[DFT-LDA] CoRhFeGa (Pmmm): V/N = 11.9 Å³/atom